DFT results

diamond cubic Si, B_Si-Ni_i pair, charge -1, atom: B with 1 Ni at 2.02 Å and 4 Si at 2.03 to 2.14 Å, part of the defect; PBEsol ΔSCF on r2SCAN geometries (remark: such values missed their lab check, which had only other elements; one k-point can split like atoms by about 0.3 eV); ΔEB(B 1s) relative to B_Si (q = -1) 0.23 eV
c-BN, point defect H_i, charge -1, atom: B with 1 H at 1.18 Å and 4 N at 1.57 to 1.98 Å, 1.2 Å from the defect; PBEsol ΔSCF on r2SCAN geometries (remark: such values missed their lab check, which had only other elements); B 1s BE shift vs. pristine crystal -1.75 eV
h-BN on monolayer MoS2, B atom (bonded to 3 N at 1.44 Å; 1.8 Å into the h-BN from the interface) in a stack; r2SCAN ΔSCF on HSE06+D3(BJ) geometries (remark: atoms' shifts narrowly missed their lab check; one small model of the interface); core-level B 1s binding-energy shift (relative to the mean line inside the h-BN) -0.08 eV
α-cristobalite SiO2(101) with 4.9 Q³ silanols/nm², B atom (bonded to 3 F, and to O of the surface) of intact adsorbed BF3, adsorbed at a surface density of 0.61 × 10¹⁴ per cm²; r2SCAN ΔSCF on r2SCAN+rVV10 geometries (remark: not checked against measurements); boron 1s core-electron binding energy shift (ΔCEBE) from B bonded to 3 F in gaseous BF3 -2.21 eV; B 1s CLS in the initial-state approximation, relative to B bonded to 3 F in an isolated BF3 molecule -0.61 eV; screening contribution to the B 1s binding energy shift with respect to B bound to 3 F atoms in gaseous BF3 -1.60 eV
cubic BAs in F-43m, point defect Ti_B, charge +1, atom: B with 4 As at 2.07 to 2.11 Å and 1 Ti at 2.70 Å, 2.7 Å from the defect; HSE06 ΔSCF on r2SCAN geometries (remark: such values missed their lab check, which had only other elements); B 1s BE shift vs. pristine crystal 0.61 eV
pristine TiN(100), B atom (bonded to 3 F, and to N of the surface) of intact adsorbed BF3, adsorbed at a surface density of 0.86 × 10¹⁴ per cm²; r2SCAN ΔSCF on r2SCAN+rVV10 geometries (remark: not checked against measurements); EB(B 1s) + Φ(adsorbate-free surface) − EB(B 1s of B bonded to 3 F in gas-phase BF3) -5.83 eV; B 1s BE shift due to initial-state effects, relative to B with bonds to 3 F in BF3 vapor, with the adsorbate-free surface's WF added -1.89 eV; relaxation contribution to the B 1s chemical shift relative to B bonded to 3 F in the free BF3 molecule, after addition of the adsorbate-free substrate's work function -3.94 eV